Calculated properties

Formula; Symmetry; measured; Theory; Remark; Result
Mg2MnTiN4; P2/m; -; PBEsol; -; "largest atomic moment 2.27 μB; magnetisation 0.00 T; lead of parallel spins over the best other order -54 meV per magnetic atom"
monoclinic Sr6Mn2Fe2O13; Pc, monoclinic; -; r2SCAN+U; the magnetic order is undecided; "largest atomic moment 3.73 μB; magnetisation 0.42 T; size of the spin polarisation at Fermi level 100 %; lead of parallel spins over the best other order -34 meV per magnetic atom"
orthorhombic Ba6Mg2CrTaMo2O18; Immm, orthorhombic; -; r2SCAN+U; -; "largest atomic moment 2.42 μB; magnetisation 0.00 T; lead of parallel spins over the best other order -7 meV per magnetic atom"
monoclinic SrFeO4; P21/c, monoclinic; -; r2SCAN; -; "largest atomic moment 1.27 μB; magnetisation 0.00 T; lead of parallel spins over the best other order -5 meV per magnetic atom"
tetragonal ScCo2NiB; P4/mmm, tetragonal; -; r2SCAN; -; "largest atomic moment 1.20 μB; magnetisation 0.00 T; size of the spin polarisation at Fermi level 0.00 %; lead of parallel spins over the best other order -45 meV per magnetic atom"
cubic AlTi2Se4; Fd-3m, cubic; -; r2SCAN+rVV10; -; "largest atomic moment 1.09 μB; magnetisation 0.00 T; size of the spin polarisation at Fermi level 0.00 %; lead of parallel spins over the best other order -20 meV per magnetic atom"
orthorhombic FeB; Pnma, orthorhombic; FeB (FeB type, Pnma): saturation moment per atom 0.56 μB (bulk magnetic measurements); r2SCAN; -; "largest atomic moment 2.05 μB; magnetisation 1.42 T; size of the spin polarisation at Fermi level 46 %; lead of parallel spins over the best other order 7 meV per magnetic atom"
Sc3BiAs; Pnma; -; r2SCAN; -; "largest atomic moment 0.25 μB; magnetisation 0.00 T; size of the spin polarisation at Fermi level 0.00 %; lead of parallel spins over the best other order -5 meV per magnetic atom"
rhombohedral Ag6BiO8(CO3); R3m, rhombohedral; -; r2SCAN+rVV10; the magnetic order is undecided; "largest atomic moment 0.08 μB; magnetisation 0.03 T; size of the spin polarisation at Fermi level 17 %"
orthorhombic Cs5BaPd9Se12; Cmme, orthorhombic; -; r2SCAN; the magnetic order is undecided; "largest atomic moment 0.15 μB; magnetisation 0.00 T; size of the spin polarisation at Fermi level 0.00 %; lead of parallel spins over the best other order -1 meV per magnetic atom"
orthorhombic Cd5Fe6O14; Cmc21, orthorhombic; -; r2SCAN; -; "largest atomic moment 3.59 μB; magnetisation 0.00 T; lead of parallel spins over the best other order -234 meV per magnetic atom"
orthorhombic Cu6GaO8; Immm, orthorhombic; -; r2SCAN+U+rVV10; the magnetic order is undecided; "largest atomic moment 0.63 μB; magnetisation 0.06 T; lead of parallel spins over the best other order -41 meV per magnetic atom"
cubic KPtO3; Pn-3, cubic; -; r2SCAN; -; "largest atomic moment 0.33 μB; magnetisation 0.16 T; size of the spin polarisation at Fermi level 85 %; lead of parallel spins over the best other order 5 meV per magnetic atom"
Y3NiAlO7; P63; -; r2SCAN+U; the magnetic order is undecided; "largest atomic moment 1.62 μB; magnetisation 0.16 T; lead of parallel spins over the best other order 0.0 meV per magnetic atom"
Ti3Ge; P42/n; -; r2SCAN; -; "largest atomic moment 0.67 μB; magnetisation 0.00 T; size of the spin polarisation at Fermi level 0.00 %; lead of parallel spins over the best other order -32 meV per magnetic atom"
hexagonal Fe2Ga; P6222, hexagonal; -; r2SCAN; -; "largest atomic moment 2.68 μB; magnetisation 1.55 T; size of the spin polarisation at Fermi level 4 %; lead of parallel spins over the best other order 119 meV per magnetic atom"